Calculated properties

An In atom (neighbours O at 2.12, 2.18, 2.19, 2.28 and 2.50 Å; H at 1.83 Å; nearest metal Ga at 2.92 Å; 1.83 Å from the defect) at interstitial H (charge -1; as H on metal; nearest metals In at 1.8 Å, Zn at 2.0 Å, Zn at 2.4 Å, Zn at 2.5 Å and In at 3.2 Å) in low-density a-InGaZnO4 (ρ = 5.24 g/cm³) was studied in HSE06 on r²SCAN geometries (remark: such values missed their lab check, which had only other elements; a learned potential made the glass; usually not the lowest form at this charge), where its ¹¹⁵In quadrupolar coupling constant C_Q equals -267 MHz and its asymmetry parameter of the nuclear quadrupole interaction equals 0.41.